Simulation summary

We ran PBEsol on r²SCAN geometries on one impact of a neutral 50 eV Ar atom on Si(100)-(2×1) with F-saturated dimers (1 F on each dimer Si) (perpendicular incidence, impact site 0.1 Å from the centre of the largest hollow among the top atoms, path missing Si (1.2 Å below the top) by 1.89 Å and Si (2.5 Å below the top) by 0.15 Å, slab temperature 0 K, at the time of peak projectile force) (remark: not checked against measurements; one trajectory, not a mean) and found that its potential energy with respect to the substrate at rest and the projectile at infinite separation is 23.18 eV.